| compound | symmetry | case | experimental value | functional | remark | result |
|---|---|---|---|---|---|---|
| SiS2-type beryllium iodide | - | Cu_i | - | DFT-HSE06 | - | (+/-) transition level above the valence band 3.17 eV; (+/-) transition level below the conduction band 1.61 eV |
| monoclinic double perovskite Sr2NiTeO6(110) slab | - | a half layer of Ni termination above O | - | r2SCAN+U | - | local magnetic moment of the topmost Ni atoms 1.53 μ_B |
| ordered CuGa0.5Al0.5S2(101) slab | I-4, tetragonal | S termination above Al, S and Ga, from the bulk band edges | - | DFT-HSE06 | - | ionisation energy 6.24 eV |
| Sb2 Si1 Zn1 | I-42d, tetragonal | V_Si^{0}, Si-rich conditions | - | r2SCAN+rVV10 | ends as Sb on Si's site beside a vacancy of Sb | total magnetic moment change ΔM 0.0 μ_B |
| Cs2Pd(N3)4 | P21/c | Cs vacancy, in equilibrium with the phases into which the crystal would decompose | - | r2SCAN with HSE06 band edges | further charges may be stable | energy of formation for net charge 0 with the electron chemical potential at the VBM 3.51 eV; energy of formation for net charge -1 with the electron chemical potential at the VBM 4.61 eV |
| Pb0.75Cr0.25S | Fm-3m, cubic | chemically disordered alloy | - | r2SCAN+rVV10 | - | mean atomic volume 24.1 Å³/atom |
| Hf2ON2 | P1 | Al on Hf's site, site 1a at 0.3 0.04 0.75 | - | DD-RSH-CAM | further charges may be stable | acceptor ionization energy (0/-) 0.77 eV; (0/-) acceptor level below the conduction band 2.77 eV |
| ordered In0.5Al0.5N(010) slab | Pna21, orthorhombic | N termination above InAl | - | DFT-r2SCAN | - | E − E_VBM of occupied surface states 0.21 eV; isotropic surface stress f (tensile positive) -0.5 N/m |
| YCrO4 | I41/a | - | - | r2SCAN+U | - | magnetic moment per atom 0.00 μ_B/atom |
| Ag1 In1 S5 Zn3 | P1, triclinic | V_Ag, at (0, 0, 0) on Wyckoff site 1a, growth optimized to form this defect | - | r2SCAN with HSE06 band edges | further charges may be stable | energy of formation for net charge +1 with the electron chemical potential at the VBM 1.91 eV; energy of formation for net charge 0 with the electron chemical potential at the VBM 1.31 eV; energy of formation for net charge -1 with the electron chemical potential at the VBM 1.58 eV |
| O8 Sn3 Ti1 | Immm, orthorhombic | Al_Ti | - | DFT-HSE06 | further charges may be stable | no-phonon line energy for electron trapping by the defect in charge state 0 3.29 eV; Franck-Condon shift dFC for capture of an electron by a center of charge 0 1.28 eV; mean phonon energy of the q → q − 1 electron-capture transition with q = 0 54 meV; HR factor S, lower limit (e⁻ capture, charge state 0) 23.6; classical activation energy for non-radiative electron capture by a centre of charge 0 0.78 eV; PL band maximum ħω_max for radiative capture of a CBM electron in charge state 0 2.00 eV |
| Cd2 Hg1 O3 | R-3m, rhombohedral | In_Cd, in equilibrium with the host's decomposition products | - | r2SCAN with HSE06 band edges | further charges may be stable; Its formation energy is below zero at every Fermi level, so either the crystal takes up this defect in bulk, or a competing phase that would limit it isn't listed | defect formation energy at mid-gap -0.76 eV |
| Cu1 Ge1 Se7 Y3 | P63, hexagonal | Y_Ge, growth conditions most conducive to defect formation | - | r2SCAN with HSE06 band edges | further charges may be stable | defect formation energy at mid-gap 2.11 eV |
| Al1 Ba1 Ge1 | P-6m2, hexagonal | - | - | DFT-r2SCAN | - | mean atomic volume 28.5 Å³/atom |
| Mg4 Pd1 Rh1(001) slab | P4/mmm, tetragonal | Mg termination above Pd | - | DFT-r2SCAN | - | workfunction 3.05 eV |
| alpha-nickel molybdate(110) slab | C2/m, monoclinic | 2 O termination above NiO | - | r2SCAN+U | - | E − E_VBM of occupied surface states 0.25 eV; isotropic surface stress f (tensile positive) 3.2 N/m |
| disilicon dinitride oxide | - | diffusion of interstitial helium, orthorhombic, q=0 | - | DFT-HSE06 | this method missed its lab check | [0 0 1] migration barrier 0.23 eV |
| pre-perovskite lead titanate(110) slab | I4/m, tetragonal | Pb termination above O, from the bulk band edges | PbTiO3 (P4mm): ionisation energy = 6.9 eV (valence band maximum relative to vacuum) | DFT-r2SCAN | - | ionisation energy 5.19 eV |
| ordered Al2CSe0.5S0.5 | I-4, tetragonal | Ho_Al, growth conditions most conducive to defect formation | - | r2SCAN with HSE06 band edges | - | defect formation energy at mid-gap 3.01 eV |
| monoclinic Sr2CaWO6 | - | V_Ca^{0}, Ca-rich conditions | - | DFT-r2SCAN | - | ΔEf 9.44 eV |
| Al10 O16 Zn1 | R3m, rhombohedral | Si_Al, on the 3a site, fractional coordinates 0, 0, 0.31 | - | DFT-HSE06 | further charges may be stable | (+/0) donor level above the valence band 6.33 eV; donor ionization energy (+/0) 0.08 eV |
| anosovite-type tantalum(V) nitride | - | self-localized electron | - | DFT-r2SCAN | no self-trapped carrier was found | trapping energy 0.00 eV |
| wurtzite magnesium telluride | - | N_Te | - | r2SCAN+rVV10 with HSE06 band edges | - | no-phonon line energy for electron trapping by the defect in charge state 0 2.75 eV; Franck-Condon shift dFC for capture of an electron by a center of charge 0 0.84 eV; mean phonon energy of the q → q − 1 electron-capture transition with q = 0 17 meV; HR factor S, lower limit (e⁻ capture, charge state 0) 49.4; classical activation energy for non-radiative electron capture by a centre of charge 0 1.09 eV; PL band maximum ħω_max for radiative capture of a CBM electron in charge state 0 1.91 eV |
| monoclinic zirconia | P21/c, monoclinic | (Nb_Zr–V_O) defect complex | - | DFT-HSE06 | - | E_bind for Nb_Zr^{-} + V_O^{-} + e⁻ ⇌ (Nb_Zr–V_O)^{3-} (positive = bound) 0.30 eV |
| Ba2SrWO6 | C2/m | N on O's site, site 8j at 0.04 0.27 0.32 | - | DFT-HSE06 | - | (3+/2+) triple donor level above the valence band 0.90 eV; (3+/2+) triple donor level below the conduction band 3.40 eV; (2+/+) double donor level above the valence band 1.85 eV; (2+/+) double donor level below the conduction band 2.45 eV; (+/-) transition level above the valence band 2.08 eV; (+/-) transition level below the conduction band 2.22 eV |
| Ag1 Nb2 S4 Se2 | C2/m, monoclinic | - | - | r2SCAN+rVV10 | - | exfoliation energy (E_exf) 22.4 meV Å⁻²; per-atom exfoliation energy 78 meV per atom; Fermi-level DOS of the isolated layer 0.48 per eV per atom; work function W of the 2D sheet 5.57 eV; layer thickness d (between outermost atomic centres) 3.62 Å |
| AuTeBr | P21/c | - | - | DFT-HSE06 | - | computed energy band gap of an isolated layer 1.96 eV |
| As2 Ba2 Ge1(11-1) slab | P21/c, monoclinic | As termination above Ba | - | r2SCAN+rVV10 | - | isotropic surface stress f (tensile positive) 0.4 N/m |
| half-Heusler LiCdAs(110) slab | F-43m, cubic | LiCdAs termination above LiCdAs, from the bulk band edges | - | DFT-HSE06 | - | E_vac − E_CBM 3.77 eV |
| strontium indium sulfide | Fddd, orthorhombic | V_S, lattice site 32h, frac. coords 0.0 0.09 0.5, in the growth limit where the defect forms most readily | - | r2SCAN+rVV10 with HSE06 band edges | further charges may be stable | energy of formation for net charge +2 with the electron chemical potential at the VBM -1.70 eV; energy of formation for net charge +1 with the electron chemical potential at the VBM 0.15 eV; energy of formation for net charge 0 with the electron chemical potential at the VBM 1.34 eV; energy of formation for net charge -1 with the electron chemical potential at the VBM 4.31 eV; energy of formation for net charge -2 with the electron chemical potential at the VBM 7.58 eV |
| cubic dysprosium oxide | - | Dy_i, growth conditions most conducive to defect formation | - | r2SCAN with HSE06 band edges | - | defect formation energy at mid-gap -0.32 eV |
| potassium lutetium sulfide(0001) slab | R-3m, rhombohedral | a half layer of K termination above S | - | DFT-r2SCAN | The ionisation energy lies outside the usual range, so it may be wrong | isotropic surface stress f (tensile positive) -0.1 N/m |